Relaxed structures from a DFT study of the As vacancy at the As core of the Lomer edge dislocation in GaAs (F-43m)

They can include metastable forms and reference structures, such as a clean host or a free molecule. Learned potentials proposed many of the starting structures, and made any amorphous part.

The defect in the dipole's cell (As279Ga280, charge -1), relaxed in r2SCAN:
559
Lattice="19.9079 -20.1493 -2.0116 19.9108 20.1493 1.9971 0 0 16.0337" pbc="T T T"
Ga 19.981 -17.997 -0.002
As 22.071 -16.557 -0.006
As 18.114 -16.492 -0.006
Ga 24.444 -12.273 -0.005
Ga 16.546 -12.155 -0.001
Ga 20.452 -12.245 -0.008
Ga 12.635 -11.999 -0.011
As 26.519 -10.868 -0.002
As 18.533 -10.763 -0.008
As 22.461 -10.807 -0.008
As 10.619 -10.695 -0.011
As 14.639 -10.693 -0.014
Ga 8.636 -6.689 -0.01
Ga 12.597 -6.686 -0.013
Ga 16.495 -6.574 -0.012
Ga 20.363 -6.481 -0.011
Ga 24.376 -6.464 -0.01
Ga 28.476 -6.338 0.013
Ga 32.572 -6.319 0.02
As 10.616 -5.371 -0.01
As 6.731 -5.235 -0.008
As 14.501 -5.233 -0.011
As 18.349 -5.044 -0.011
As 22.309 -5.031 -0.011
As 26.345 -4.968 -0.006
Ga 9.401 -1.244 -0.009
Ga 11.834 -1.243 -0.009
Ga 5.562 -0.826 -0.002
Ga 15.673 -0.824 -0.008
Ga 1.553 -0.743 0.004
Ga 19.683 -0.743 -0.008
Ga 23.719 -0.698 -0.007
Ga 37.335 -0.687 0.003
Ga 27.81 -0.631 -0.003
As 34.661 -4.88 0.071
As 30.524 -4.789 0.05
Ga 33.254 -0.633 0.084
Ga 32.299 2.881 1.629
As 19.607 -19.391 2.006
Ga 18.321 -15.085 2.006
Ga 22.28 -15.134 2
As 20.352 -13.663 1.998
As 24.364 -13.727 1.999
As 16.48 -13.539 2
Ga 18.531 -9.368 1.996
Ga 22.459 -9.362 1.997
Ga 26.508 -9.374 2.001
Ga 30.528 -9.372 2.006
Ga 10.619 -9.349 1.992
Ga 14.627 -9.347 1.992
As 8.611 -8.031 1.994
As 12.625 -8.028 1.992
As 16.576 -7.943 1.993
As 20.468 -7.904 1.995
As 24.463 -7.922 1.997
As 28.514 -7.849 2.008
Ga 10.616 -4.036 1.994
Ga 6.847 -3.873 1.996
Ga 14.385 -3.871 1.994
Ga 18.152 -3.63 1.994
Ga 22.116 -3.599 1.992
Ga 26.207 -3.507 1.994
Ga 30.524 -3.222 2.046
As 8.792 -2.518 1.996
As 12.439 -2.519 1.996
As 5.127 -2.218 2.003
As 16.103 -2.216 1.996
As 20.034 -2.149 1.997
As 24.033 -2.118 1.996
As 37 -2.09 2.015
As 28.165 -1.993 2.024
Ga 8.196 1.913 2.002
Ga 13.045 1.915 1.999
Ga 4.076 2.102 2.005
Ga 17.167 2.104 1.996
Ga 21.174 2.15 1.993
Ga 25.107 2.209 2.001
Ga 35.994 2.204 2.004
As 10.621 3.118 2.003
As 6.258 3.475 2.004
As 14.983 3.476 2.001
As 19.082 3.592 1.997
As 23.05 3.642 1.991
As 26.806 3.878 1.995
As 34.354 3.947 1.997
As 30.45 4.226 2.01
Ga 8.609 7.737 2.008
Ga 12.635 7.739 2.009
Ga 16.704 7.881 2.006
Ga 20.698 7.905 2
Ga 24.603 7.988 1.992
Ga 28.529 8.126 2
As 10.621 9.266 2.013
As 14.628 9.289 2.013
As 18.684 9.35 2.008
As 22.618 9.386 1.995
As 26.521 9.439 1.992
Ga 24.649 13.571 1.991
Ga 16.733 13.742 2.04
Ga 20.772 13.675 2.003
As 18.826 15.134 2.01
As 22.793 15.104 1.997
Ga 34.744 -3.354 2.091
Ga 28.786 2.513 2.131
As 32.77 -1.734 2.238
Ga 19.991 -17.996 4.012
As 22.079 -16.556 4.006
As 18.14 -16.481 4.02
Ga 24.445 -12.272 4.004
Ga 16.551 -12.157 3.999
Ga 20.453 -12.244 4.004
Ga 12.636 -12.002 3.991
As 26.52 -10.867 4.005
As 18.534 -10.762 4
As 22.463 -10.806 4.002
As 10.619 -10.696 3.991
As 14.641 -10.694 3.994
Ga 8.636 -6.687 3.998
Ga 12.598 -6.684 3.996
Ga 16.495 -6.574 3.998
Ga 20.364 -6.479 3.999
Ga 24.377 -6.461 4.001
Ga 28.472 -6.337 4.008
Ga 32.563 -6.324 4.016
As 10.616 -5.369 3.999
As 6.731 -5.233 4.001
As 14.502 -5.232 3.999
As 18.349 -5.043 3.999
As 22.309 -5.028 3.999
As 26.344 -4.963 4
As 34.675 -4.92 4.02
As 30.515 -4.793 4.013
Ga 9.402 -1.246 4.001
Ga 11.833 -1.244 4.001
Ga 5.572 -0.826 4.007
Ga 15.663 -0.823 4.001
Ga 1.575 -0.739 4.012
Ga 19.657 -0.742 4
Ga 23.659 -0.702 3.998
Ga 37.383 -0.683 4.01
Ga 27.752 -0.49 3.986
As 7.765 0.531 4.007
As 13.472 0.532 4.003
As 3.707 0.699 4.011
As 17.53 0.699 4.001
As 21.538 0.748 3.999
As 25.521 0.805 3.994
As 35.563 0.878 4.021
As 29.511 1.114 3.956
Ga 10.623 4.646 4.009
Ga 6.419 4.919 4.01
Ga 14.827 4.92 4.007
Ga 18.878 5.015 4.004
Ga 22.847 5.052 3.999
Ga 26.688 5.258 3.99
Ga 30.567 5.507 4.026
As 8.592 6.229 4.011
As 12.653 6.23 4.011
As 16.79 6.424 4.008
As 20.809 6.481 4.003
As 24.681 6.608 3.992
As 28.547 6.774 3.995
As 32.545 6.815 3.985
Ga 14.633 10.786 4.018
Ga 18.679 10.801 4.011
Ga 22.615 10.782 3.999
Ga 26.525 10.792 3.992
As 16.67 12.249 4.022
As 20.676 12.25 4.006
As 24.574 12.2 3.996
As 12.626 12.312 4.025
Ga 22.987 16.519 4.001
Ga 19.008 16.565 4.012
As 21.103 18.004 4.008
Ga 34.375 5.278 4.051
Ga 33.11 0.043 4.335
Ga 32.372 2.219 5.666
Ga 28.827 2.525 5.811
As 30.684 4.005 5.867
As 19.572 -19.4 6.011
Ga 18.322 -15.082 6.02
Ga 22.279 -15.134 6.011
As 20.352 -13.661 6.013
As 24.364 -13.727 6.009
As 16.47 -13.552 5.989
Ga 10.619 -9.351 5.993
Ga 18.53 -9.369 6.003
Ga 22.459 -9.361 6.006
Ga 26.508 -9.374 6.008
Ga 30.527 -9.374 6.011
Ga 14.626 -9.348 5.997
As 8.611 -8.031 6
As 12.624 -8.029 5.998
As 16.575 -7.944 6.002
As 20.468 -7.904 6.004
As 24.463 -7.921 6.006
As 28.514 -7.849 6.009
Ga 10.616 -4.037 6.004
Ga 6.848 -3.873 6.007
Ga 14.385 -3.871 6.004
Ga 18.152 -3.631 6.004
Ga 22.119 -3.599 6.006
Ga 26.215 -3.504 6.003
Ga 34.794 -3.432 5.998
Ga 30.501 -3.279 6.011
As 8.793 -2.518 6.006
As 12.44 -2.519 6.006
As 5.129 -2.218 6.011
As 16.104 -2.216 6.004
As 20.035 -2.15 6.003
As 24.036 -2.119 6
As 37.004 -2.097 6.008
As 28.174 -1.989 5.968
As 32.802 -1.906 5.991
Ga 8.199 1.913 6.013
Ga 13.047 1.915 6.009
Ga 4.082 2.103 6.017
Ga 17.171 2.104 6.008
Ga 21.184 2.151 6.005
Ga 25.127 2.207 5.99
Ga 36.006 2.265 6.003
As 10.623 3.118 6.013
As 6.263 3.476 6.014
As 14.987 3.476 6.011
As 19.089 3.591 6.008
As 23.065 3.638 6.003
As 34.221 3.833 5.985
As 26.835 3.868 5.971
Ga 8.609 7.737 6.016
Ga 12.634 7.739 6.016
Ga 16.705 7.881 6.013
Ga 20.699 7.905 6.007
Ga 24.605 7.987 5.994
Ga 28.525 8.128 5.982
As 10.621 9.266 6.019
As 14.628 9.288 6.018
As 18.685 9.35 6.013
As 22.619 9.385 6.001
As 26.52 9.441 5.993
Ga 24.65 13.573 5.999
Ga 16.747 13.723 6.019
Ga 20.774 13.677 6.009
As 18.827 15.133 6.016
As 22.794 15.105 6.006
Ga 30.596 5.406 7.85
As 29.286 1.326 7.949
As 31.767 1.318 7.947
As 28.591 6.73 7.938
Ga 19.962 -18 8.013
As 22.059 -16.561 8.012
As 18.083 -16.513 8.012
Ga 24.444 -12.272 8.012
Ga 16.539 -12.166 7.989
Ga 20.451 -12.243 8.015
Ga 12.625 -12.022 7.975
As 26.519 -10.867 8.012
As 18.526 -10.769 8.003
As 22.461 -10.805 8.012
As 10.62 -10.704 7.99
As 14.629 -10.707 7.992
Ga 8.637 -6.69 8.006
Ga 12.597 -6.688 8.004
Ga 16.494 -6.576 8.007
Ga 20.364 -6.48 8.009
Ga 24.377 -6.462 8.011
Ga 28.471 -6.35 8.014
Ga 32.575 -6.338 8.016
As 10.616 -5.371 8.008
As 6.733 -5.236 8.01
As 14.5 -5.234 8.008
As 18.348 -5.045 8.008
As 22.31 -5.031 8.01
As 26.348 -4.967 8.006
As 34.681 -4.925 8.004
As 30.52 -4.814 8.007
Ga 9.402 -1.243 8.01
Ga 11.835 -1.242 8.01
Ga 5.563 -0.825 8.016
Ga 15.674 -0.823 8.009
Ga 1.553 -0.742 8.02
Ga 19.684 -0.742 8.007
Ga 23.722 -0.697 8.002
Ga 37.322 -0.679 8.012
Ga 27.824 -0.628 7.996
As 7.76 0.53 8.015
As 13.478 0.531 8.012
As 3.693 0.697 8.019
As 17.547 0.697 8.01
As 21.576 0.746 8.007
As 25.616 0.812 7.998
As 35.432 0.829 7.993
Ga 10.623 4.647 8.018
Ga 6.419 4.92 8.02
Ga 14.829 4.921 8.015
Ga 18.881 5.016 8.012
Ga 22.852 5.051 8.004
Ga 34.367 5.248 7.957
Ga 26.707 5.254 7.961
As 8.592 6.229 8.02
As 12.654 6.23 8.02
As 16.792 6.425 8.016
As 20.814 6.481 8.011
As 24.692 6.6 7.99
As 32.535 6.783 7.968
Ga 14.635 10.785 8.021
Ga 18.68 10.8 8.016
Ga 22.615 10.782 8.004
Ga 26.525 10.792 7.994
As 16.672 12.249 8.02
As 20.676 12.25 8.012
As 24.575 12.2 8.002
As 12.627 12.308 8.024
Ga 22.989 16.519 8.011
Ga 19.013 16.564 8.021
As 21.106 18.003 8.012
Ga 33.193 -0.648 8.071
Ga 32.26 2.664 9.945
Ga 28.546 8.094 9.943
As 19.566 -19.403 10.019
Ga 18.3 -15.1 10.013
Ga 22.27 -15.136 10.016
As 20.337 -13.673 10.014
As 24.358 -13.728 10.016
As 16.478 -13.53 10.004
Ga 10.617 -9.362 9.999
Ga 14.618 -9.361 10
Ga 18.526 -9.371 10.006
Ga 22.459 -9.361 10.014
Ga 26.508 -9.377 10.017
Ga 30.529 -9.377 10.02
As 8.613 -8.039 10.006
As 12.62 -8.037 10.005
As 16.568 -7.952 10.008
As 20.465 -7.907 10.011
As 24.464 -7.922 10.015
As 28.515 -7.854 10.019
Ga 10.617 -4.038 10.012
Ga 6.849 -3.873 10.014
Ga 14.387 -3.871 10.012
Ga 18.157 -3.629 10.011
Ga 22.127 -3.596 10.011
Ga 26.218 -3.517 10.012
Ga 34.833 -3.513 10.036
Ga 30.516 -3.356 10.034
As 8.794 -2.519 10.014
As 12.441 -2.519 10.014
As 5.129 -2.22 10.02
As 16.107 -2.217 10.013
As 20.043 -2.149 10.012
As 24.052 -2.117 10.009
As 36.998 -2.11 10.017
As 28.217 -2.024 10.012
Ga 8.192 1.913 10.02
Ga 13.05 1.915 10.017
Ga 4.067 2.101 10.023
Ga 17.175 2.103 10.015
Ga 21.187 2.148 10.011
Ga 25.127 2.196 9.999
Ga 35.931 2.194 9.996
Ga 28.803 2.654 9.956
As 10.621 3.118 10.021
As 6.253 3.474 10.022
As 14.989 3.476 10.019
As 19.092 3.59 10.016
As 23.066 3.636 10.01
As 26.779 3.912 9.989
As 34.285 3.915 9.991
As 30.531 4.259 9.957
Ga 8.609 7.737 10.025
Ga 12.636 7.739 10.024
Ga 16.707 7.881 10.02
Ga 20.701 7.905 10.013
Ga 24.609 7.983 9.991
As 10.621 9.266 10.026
As 14.63 9.288 10.025
As 18.687 9.35 10.02
As 22.623 9.383 10.005
As 26.538 9.419 9.978
Ga 24.652 13.57 10.007
Ga 16.749 13.716 10.021
Ga 20.777 13.673 10.018
As 18.83 15.128 10.023
As 22.797 15.102 10.014
As 32.827 -2.037 10.075
Ga 19.961 -18.002 12.021
As 22.056 -16.561 12.019
As 18.083 -16.512 12.021
Ga 24.444 -12.272 12.019
Ga 20.449 -12.248 12.015
Ga 16.548 -12.148 12.004
Ga 12.626 -12.009 12.01
As 26.52 -10.867 12.023
As 18.534 -10.76 12.013
As 22.459 -10.809 12.016
As 10.616 -10.696 12.011
As 14.631 -10.699 12.012
Ga 8.637 -6.694 12.012
Ga 12.597 -6.692 12.01
Ga 16.494 -6.578 12.011
Ga 20.364 -6.481 12.015
Ga 24.377 -6.463 12.018
Ga 28.47 -6.363 12.03
Ga 32.582 -6.358 12.035
As 10.616 -5.375 12.014
As 6.734 -5.238 12.016
As 14.5 -5.236 12.014
As 18.348 -5.046 12.014
As 22.312 -5.03 12.016
As 26.352 -4.97 12.019
As 34.697 -4.96 12.046
As 30.524 -4.841 12.041
Ga 9.401 -1.243 12.018
Ga 11.835 -1.242 12.018
Ga 5.561 -0.826 12.024
Ga 15.676 -0.823 12.017
Ga 1.55 -0.743 12.028
Ga 19.688 -0.743 12.016
Ga 23.725 -0.7 12.014
Ga 37.329 -0.697 12.023
Ga 27.816 -0.624 12.012
As 7.757 0.53 12.024
As 13.48 0.531 12.02
As 3.689 0.695 12.027
As 17.549 0.697 12.018
As 21.58 0.746 12.016
As 25.617 0.815 12.012
As 35.438 0.82 12.019
As 29.283 1.338 11.987
As 31.766 1.334 11.969
Ga 10.622 4.647 12.026
Ga 6.414 4.919 12.027
Ga 14.828 4.922 12.024
Ga 18.878 5.016 12.02
Ga 22.845 5.051 12.014
Ga 26.681 5.285 11.993
Ga 34.375 5.29 11.992
Ga 30.528 5.556 11.968
As 8.589 6.229 12.028
As 12.653 6.232 12.028
As 16.79 6.427 12.025
As 20.808 6.484 12.02
As 24.668 6.618 12.004
As 28.519 6.815 11.986
As 32.536 6.818 11.994
Ga 14.639 10.781 12.03
Ga 18.682 10.8 12.023
Ga 22.62 10.776 12.013
Ga 26.535 10.773 11.989
As 16.674 12.248 12.028
As 20.681 12.246 12.021
As 24.585 12.187 12.004
As 12.631 12.304 12.032
Ga 22.99 16.517 12.019
Ga 19.016 16.561 12.027
As 21.106 17.999 12.022
Ga 33.238 -0.618 12.062
As 19.572 -19.399 14.029
Ga 18.315 -15.093 14.019
Ga 22.276 -15.135 14.022
As 20.346 -13.667 14.02
As 24.361 -13.727 14.023
As 16.496 -13.517 14.015
Ga 10.617 -9.353 14.017
Ga 18.529 -9.37 14.02
Ga 22.458 -9.364 14.02
Ga 26.509 -9.375 14.029
Ga 30.53 -9.373 14.034
Ga 14.626 -9.349 14.015
As 8.61 -8.033 14.019
As 12.623 -8.032 14.017
As 16.575 -7.945 14.017
As 20.467 -7.906 14.019
As 24.463 -7.924 14.021
As 28.516 -7.849 14.04
Ga 10.617 -4.039 14.018
Ga 6.849 -3.874 14.021
Ga 14.386 -3.872 14.018
Ga 18.156 -3.631 14.018
Ga 22.126 -3.597 14.02
Ga 26.216 -3.516 14.022
As 8.794 -2.52 14.02
As 12.44 -2.52 14.021
As 5.128 -2.22 14.027
As 16.107 -2.218 14.02
As 20.041 -2.15 14.02
As 24.05 -2.117 14.021
As 36.999 -2.108 14.033
As 28.215 -2.02 14.02
Ga 8.191 1.913 14.028
Ga 13.049 1.915 14.025
Ga 4.065 2.1 14.031
Ga 17.174 2.103 14.022
Ga 21.184 2.148 14.02
Ga 25.122 2.198 14.019
Ga 35.933 2.201 14.023
Ga 28.786 2.669 13.998
Ga 32.252 2.683 13.959
As 10.62 3.117 14.029
As 6.251 3.474 14.03
As 14.988 3.476 14.027
As 19.09 3.591 14.024
As 23.061 3.637 14.019
As 26.765 3.923 14.004
As 34.285 3.923 14.005
As 30.517 4.272 13.989
Ga 8.609 7.738 14.033
Ga 12.635 7.741 14.034
Ga 16.704 7.884 14.03
Ga 20.693 7.911 14.024
Ga 24.602 7.985 14.018
Ga 28.517 8.14 14
As 10.621 9.268 14.038
As 14.629 9.293 14.038
As 18.68 9.359 14.034
As 22.617 9.385 14.02
As 26.512 9.447 14.01
Ga 24.657 13.561 14.011
Ga 16.764 13.696 14.045
Ga 20.779 13.673 14.026
As 18.832 15.127 14.032
As 22.802 15.097 14.02
Ga 34.824 -3.5 14.054
Ga 30.519 -3.347 14.05
As 32.827 -2.001 14.079
As 7.758 0.529 16.032
As 13.477 0.531 16.028
As 3.691 0.696 16.036
As 17.545 0.697 16.026
As 21.573 0.747 16.024
As 25.61 0.819 16.026
As 35.442 0.831 16.038
As 31.728 1.295 15.952
As 29.249 1.353 16.018
Ga 10.622 4.647 16.033
Ga 6.416 4.919 16.034
Ga 14.826 4.922 16.031
Ga 18.875 5.017 16.028
Ga 22.84 5.054 16.023
Ga 26.688 5.261 16.034
Ga 34.393 5.312 15.995
Ga 30.517 5.539 16.018
As 8.59 6.23 16.036
As 12.652 6.232 16.036
As 16.788 6.427 16.033
As 20.805 6.485 16.026
As 24.676 6.607 16.024
As 28.514 6.811 16.014
As 32.529 6.808 16.02
Ga 14.637 10.786 16.047
Ga 18.675 10.806 16.045
Ga 22.614 10.781 16.025
Ga 26.526 10.789 16.021
As 24.575 12.197 16.022
As 20.676 12.25 16.031
Ga 22.99 16.515 16.025
Ga 19.017 16.561 16.036
As 21.106 17.999 16.03
As 12.63 12.311 16.061
As 16.667 12.259 16.064
